Computed values

cubic TiNbRu2 intermetallic [#225], at 5 GPa by PBEsol → average Fermi velocity 3.513 10⁵ m/s
orthorhombic SiSn [#44], -1.2% equibiaxial strain in (001) by PBEsol → distance from Sn to its farthest first-shell neighbor 2.753 Å, out-of-plane strain normal to (001) 1.028 %
cubic gadolinium zirconium oxide (Gd2Zr2O7) [#227] by PBE+U → magnetic moment 1.27 μB per atom
rhombohedral MgPbSSe [#160] by PBEsol → frequency of the lowest Γ-point optical mode (negative values denote imaginary frequencies) 74.26 1/cm
TiSiC2 [P63mc], at 4 GPa by PBE → (V − V_0)/V_0 -2.156 %
Pb2HfTiO6 [Pmm2] by PBE → volumetric mass density 8.730 g/cm^3, mean nearest-neighbor separation 2.052 Å, a-axis length 4.060 Å, b 8.015 Å, c-axis length 4.307 Å, Hf-site bond length averaged over the 5 nearest neighbours 2.064 Å
monoclinic zirconium titanium oxide (ZrTi3O8) [#10], -2% equibiaxial strain in (010) by PBEsol → E(ε) − E(0) 10.21 meV atom⁻¹, mean in-plane normal stress in the tension-positive convention -7.647 GPa
Fe2AsBr [P-6m2] by r²SCAN+rVV10 → magnetic moment 1.36 μB per atom